Calculated properties

At the r2SCAN level, KGa3O5 in No. 33 shows a total magnetic moment per atom of 0.00 μB/atom. At the r2SCAN level, Mg2PdO4 in P4122 shows a total magnetic moment per atom of 0.00 μB/atom. At the r2SCAN level, Be2Si2C3 in No. 115 shows a total magnetic moment per atom of 0.00 μB/atom. At the r2SCAN level, LaSc3Se6 in P21/m shows a total magnetic moment per atom of 0.00 μB/atom. According to r2SCAN+rVV10, IrTe3 in No. 204 has a total magnetic moment per atom of 0.00 μB/atom. At the r2SCAN level, Ti3TaIr2O in No. 227 shows a total magnetic moment per atom of 0.00 μB/atom. According to r2SCAN+rVV10, GaTaW8Se6S12 in No. 194 has a total magnetic moment per atom of 0.00 μB/atom. According to r2SCAN+U, Ca8La8CuFe8Ta7O48 in No. 1 has a total magnetic moment per atom of 0.10 μB/atom.